First-principles data

amorphous Si₃N₄, surface groups: 4.3 NH₂/nm² + 4.3 NH/nm², reaction N-H* + SiH3(NiPr2) → N-SiH3* + HNiPr2 (SiH3(NiPr2) = (diisopropylamino)silane), 1.16 nm² supercell, gas pressure 10 Pa; transition-state theory on ωB97M-V//r²SCAN+rVV10 (remark: r2SCAN+rVV10 missed its lab check on sticking probabilities; a lower path may exist; its edge-sharing tetrahedra may be unusually reactive; one patch of a glass that a learned potential made; the slab has a lower form); log10 of the site-normalized net reaction rate in s⁻¹ at 150 °C, with competing channels neglected: -8.9; log10 of the site-normalized net reaction rate in s⁻¹ at 250 °C, with competing channels neglected: -7.6; log10 of the site-normalized net reaction rate in s⁻¹ at 350 °C, with competing channels neglected: -6.7; log10 of the site-normalized net reaction rate in s⁻¹ at 450 °C, with competing channels neglected: -6.1
initially adsorbate-free monoclinic ZrO₂(1̄11) after uptake of 6.8 HF per nm², lateral cell area of 1.33 nm²; r²SCAN+rVV10 (remark: a rebuilt layer, which a real surface needn't reach); vacuum level shift relative to the unmodified surface, referenced to the electrostatic potential deep in the slab: 0.57 eV
a single Ir adatom on α-cristobalite SiO2(101) with 2.4 OSiMe3 and 2.4 OH per nm², unreacted with the surface; r²SCAN+rVV10 (remark: this method missed its lab check; may include a change of the surface itself; an atom lies within the surface; rests on an intact structure that is metastable against reacting with the surface); adatom adsorption energy vs. free atom, sign chosen so that positive means bound: 1.85 eV
H atom transfer from adsorbed CH₃NCH to the Al-terminated RuAl(100) surface, leaving CH₃NC*; RPBE//rev-vdW-DF2 (remark: not checked against measurements); ΔE of reaction with adsorbates at infinite separation: 0.87 eV
TiSi₂ (Fddd), C54 crystal, b axis shortest and c longest, [011̄](011) shear loading, all stresses but the applied shear relaxed; DFT-r2SCAN; frequency of the softest non-translational phonon mode in a small supercell under 14% shear strain (negative values denote imaginary modes): 2.83 THz; frequency of the softest non-translational phonon mode in a small supercell under 17.5% shear strain (negative values denote imaginary modes): 1.95 THz
AuAl (P2₁/m), Al interstitial, β = 92°; r²SCAN + defect scattering theory (remark: not checked against measurements); direction-averaged residual resistivity per atomic percent in the dilute limit: 8.74 μΩ cm per at.%; dilute-limit defect resistivity per at.% for current along a: 10.5 μΩ cm per at.%; specific residual resistivity along the b axis (dilute limit): 9.58 μΩ cm per at.%; c-axis residual resistivity per atomic percent in the dilute limit: 6.15 μΩ cm per at.%
Ir(CH₂CHCH)(CO)₃* → Ir(CO)₃* + CH₂CHCH* on Ir(111); harmonic transition-state theory on optB88-vdW//rev-vdW-DF2 (remark: the same calculation in rev-vdW-DF2 missed its lab check on barriers); log10 of the forward rate coefficient in s⁻¹ at 200 °C: 12.9; log10 of the forward rate coefficient in s⁻¹ at 300 °C: 12.9; log10 of the forward rate coefficient in s⁻¹ at 400 °C: 12.9; log10 of the site-normalized backward rate constant in s⁻¹ at unit coverages, 300 °C: 7.3
homogeneous gas reaction SiH₂Cl₂ + SiF₂ → SiHCl₂SiHF₂ (bond insertion); PBE0-D3(BJ)//ωB97X-D3(BJ) (remark: the same calculation in ωB97M-V missed its lab check on activation energies); enthalpy barrier at 298 K with respect to the free reactants on the singlet potential energy surface: 85.0 kJ mol⁻¹